DFT results

According to DFT (r2SCAN), La2Pt6Si (space group C2/m) has a per-atom electron population of the occupied Si(3p) states of 2.7 and a DOS-weighted average of E − EF over occupied Si 3p states of -4.68 eV.
At the DFT (r2SCAN) level, orthorhombic lanthanum titanium tantalum oxide (La₃Ti₂TaO₁₁) (space group Pmc2₁) shows a per-atom electron population of the occupied La(5d) states of 1.1, a normalized first moment of the occupied La 5d projected density of states about the VBM of -2.52 eV, a per-atom electron population of the occupied La(4f) states of 0.2, a normalized first moment of the occupied La 4f projected density of states about the VBM of -1.37 eV, a per-atom electron population of the occupied Ti(3d) states of 2.0 and a normalized first moment of the occupied Ti 3d projected density of states about the VBM of -2.81 eV.
According to r²SCAN+U, flinkite (Mn₃AsO₈H₄) has a per-atom electron population of the occupied Mn(3d) states of 5.1, a normalized first moment of the occupied Mn 3d projected density of states about the VBM of -2.84 eV, a per-atom electron population of the occupied H(1s) states of 0.3, a normalized first moment of the occupied H 1s projected density of states about the VBM of -7.29 eV, a per-atom electron population of the occupied As(4s) states of 0.5 and a normalized first moment of the occupied As 4s projected density of states about the VBM of -9.87 eV.
At the DFT (r2SCAN) level, Sr4RhAg2 (space group C2/m) shows a per-atom electron population of the occupied Rh(4d) states of 9.2, a DOS-weighted average of E − EF over occupied Rh 4d states of -1.50 eV, a per-atom electron population of the occupied Ag(4d) states of 9.9 and a DOS-weighted average of E − EF over occupied Ag 4d states of -4.91 eV.
At the DFT (r2SCAN) level, ScRuRhGe (space group F-43m) shows a per-atom electron population of the occupied Sc(3d) states of 1.9, a DOS-weighted average of E − EF over occupied Sc 3d states of -3.11 eV, a per-atom electron population of the occupied Ru(4d) states of 7.6, a DOS-weighted average of E − EF over occupied Ru 4d states of -2.68 eV, a per-atom electron population of the occupied Rh(4d) states of 8.4 and a DOS-weighted average of E − EF over occupied Rh 4d states of -3.45 eV.
At the DFT (r2SCAN) level, tetragonal Ce-Gd-Pt compound CeGdPt₆ (space group P4/mmm) shows a per-atom electron population of the occupied Ce(5d) states of 2.7, a DOS-weighted average of E − EF over occupied Ce 5d states of -3.76 eV, a per-atom electron population of the occupied Ce(4f) states of 1.0, a DOS-weighted average of E − EF over occupied Ce 4f states of -2.04 eV, a per-atom electron population of the occupied Gd(5d) states of 2.2 and a DOS-weighted average of E − EF over occupied Gd 5d states of -3.51 eV.
At the DFT (r2SCAN) level, monoclinic Mg-Zn-Ga compound Mg₃Zn₄Ga₂ (space group C2/m) shows a per-atom electron population of the occupied Zn(3d) states of 10, a DOS-weighted average of E − EF over occupied Zn 3d states of -7.82 eV, a per-atom electron population of the occupied Ga(4s) states of 1.6, a DOS-weighted average of E − EF over occupied Ga 4s states of -6.75 eV, a per-atom electron population of the occupied Ga(4p) states of 3.7 and a DOS-weighted average of E − EF over occupied Ga 4p states of -3.10 eV.
According to DFT (r2SCAN), tetragonal Ta-Co-Ga compound TaCoGa₂ (space group P4/mmm) has a per-atom electron population of the occupied Ga(4p) states of 2.3 and a DOS-weighted average of E − EF over occupied Ga 4p states of -4.32 eV.
At the DFT (r2SCAN) level, hexagonal titanium niobium aluminum carbide (TiNbAlC) (space group P6₃mc) shows a per-atom electron population of the occupied C(2p) states of 3.2 and a DOS-weighted average of E − EF over occupied C 2p states of -4.00 eV.
According to r²SCAN+rVV10, C13H13NO2S (space group P21) has a per-atom electron population of the occupied C(2p) states of 2.8, a normalized first moment of the occupied C 2p projected density of states about the VBM of -5.24 eV, a per-atom electron population of the occupied H(1s) states of 0.7, a normalized first moment of the occupied H 1s projected density of states about the VBM of -6.09 eV, a per-atom electron population of the occupied O(2p) states of 4.4 and a normalized first moment of the occupied O 2p projected density of states about the VBM of -4.90 eV.
At the DFT (r2SCAN) level, tetragonal RhLaGeO (space group P4/nmm) shows a per-atom electron population of the occupied Ge(4s) states of 1.5, a DOS-weighted average of E − EF over occupied Ge 4s states of -8.66 eV, a per-atom electron population of the occupied Ge(4p) states of 2.7, a DOS-weighted average of E − EF over occupied Ge 4p states of -2.86 eV, a per-atom electron population of the occupied O(2p) states of 4.7 and a DOS-weighted average of E − EF over occupied O 2p states of -3.98 eV.
According to r²SCAN+rVV10, trigonal sodium thallium hafnium chloride (NaTlHfCl₆) (space group P3̄1c) has a per-atom electron population of the occupied Tl(6s) states of 2.0, a normalized first moment of the occupied Tl 6s projected density of states about the VBM of -2.83 eV, a per-atom electron population of the occupied Tl(6p) states of 0.7, a per-atom electron population of the occupied Hf(5d) states of 2.4, a per-atom electron population of the occupied Cl(3p) states of 5.4 and a normalized first moment of the occupied Cl 3p projected density of states about the VBM of -2.12 eV.
At the r²SCAN+rVV10 level, monoclinic cesium lithium strontium bromide (Cs₂Li₂SrBr₆) (space group C2/m) shows a per-atom electron population of the occupied Cs(5p) states of 6.0, a normalized first moment of the occupied Cs 5p projected density of states about the VBM of -6.46 eV, a per-atom electron population of the occupied Br(4p) states of 5.8 and a normalized first moment of the occupied Br 4p projected density of states about the VBM of -0.89 eV.
At the DFT (r2SCAN) level, orthorhombic lanthanum nickel silicide (La₁₀NiSi₅) (space group Fmm2) shows a per-atom electron population of the occupied Si(3p) states of 2.9 and a DOS-weighted average of E − EF over occupied Si 3p states of -1.97 eV.
According to DFT (r2SCAN), tetragonal Ni-Pd-Pt-Cu compound NiPdPtCu (space group P4mm) has a per-atom electron population of the occupied Ni(3d) states of 8.7, a DOS-weighted average of E − EF over occupied Ni 3d states of -2.23 eV, a per-atom electron population of the occupied Pd(4d) states of 9.4, a DOS-weighted average of E − EF over occupied Pd 4d states of -2.97 eV, a per-atom electron population of the occupied Pt(5d) states of 9.1 and a DOS-weighted average of E − EF over occupied Pt 5d states of -3.51 eV.
According to DFT (r2SCAN), trigonal La-Cu-Au compound La₃Cu₂Au (space group P3̄m1) has a per-atom electron population of the occupied Au(5d) states of 9.5 and a DOS-weighted average of E − EF over occupied Au 5d states of -5.03 eV.